| compound | system | functional | remark | transition-state Pt–C bond length for the bond being broken [angstrom] | ν‡ (magnitude of the imaginary frequency, fixed slab) [cm⁻¹] | q_ads(TS), net Bader charge [e] | ZPE correction to Ea,fwd [eV] |
|---|---|---|---|---|---|---|---|
| the reaction Pt(CH3)3(Cp)* → Pt(CH3)3* + (Cp)* on Si-terminated PtSi(011) (axes b < a < c) precovered with 3.8 N(CH3)2 per nm² | 1.58 nm² cell | rev-vdW-DF2 | DFT didn't follow the whole path | 3.47 | 43 | -1.11 | -0.10 |
| elementary step Pt(CO)2* + * → Pt(CO)* + CO* on Pt(111) | - | rev-vdW-DF2 | - | 2.56 | 166 | 0.04 | -0.02 |